DFT results

According to r2SCAN, Sr_Zr in baddeleyite (zirconia) (remark: this charge state isn't settled) has a distance from the Sr atom to its nearest neighbour, O (charge +2) of 2.31 Å, a displacement of the Sr atom from the lattice site (charge +2) of 0.78 Å, a distance from the Sr atom to its nearest neighbour, O (charge +1) of 2.30 Å and a displacement of the Sr atom from the lattice site (charge +1) of 0.24 Å.